First-principles data

GaS (gallium(II) sulfide) (No. 187), two-dimensional crystal, layer count 2 / PET-MAD-S 1.6+D3(BJ) (machine-learned potential) / cleavage energy: 0.3 J/m2
CaC2-type barium peroxide(001), 10.1-Å-thick slab / GGA-PBEsol / surface energy: 0.3 J/m2
Ga4AlPAs4(100) (No. 119), 8.0-Å-thick slab / PBE+D3 / ionization energy: 5.0 eV
Ti3Pd5 (P4/mmm) / PET-OMAD-S (machine-learned potential) / formation energy: -0.6 eV/atom
WMoSe4 (No. 187), Sb-for-Se substitution (SbSe) (next to 3 W), on 1 of 16 sublattice sites / r²SCAN+D3(BJ) / lattice constant a: 3.311 Å / lattice constant c: 13.13 Å / mean distance from the doped site to its 3 nearest neighbours: 2.749 Å / change in volume per atom: 1.326 %
TiSeTe, two-dimensional crystal / GGA-PBEsol / mean in-plane Young's modulus of the sheet: 33.11 N/m
LaYAl2O6 (No. 155), Pb-for-Al substitution (PbAl), on 1 of 8 sublattice sites / GGA-PBEsol / net spin moment of the cell: 0.998 μB / largest spin moment on one atom: 0.266 μB
MnFePdNi2Pt3 (No. 38) / GGA-PBE / density: 13.80 g/cm³ / mean distance to the nearest neighbour: 2.669 Å / lattice constant a: 3.716 Å / lattice constant b: 7.714 Å / lattice constant c: 7.725 Å / mean distance from Ni to its 12 nearest neighbours: 2.696 Å